First-principles data

Task: estimate the ωB97M-V//ωB97X-D3(BJ) result for the gas-phase dissociative ionization e⁻ + Mo(NtBu)2(NH2) → Mo(NtBu)(NH2) + NtBu⁺ (rearranged) + 2 e⁻ (remark: not checked against measurements).
Answer: thermodynamic threshold (T = 0 K) 10.65 eV

Q: What does ωB97M-V//ωB97X-D3(BJ) give for the gas-phase ion-pair dissociation e⁻ + RhH(CO)2 → Rh(CO)2⁺ + H⁻ + e⁻ (remark: not checked against measurements; a ground state's spin is unsure)?
A: The thermodynamic threshold (T = 0 K) is 9.82 eV.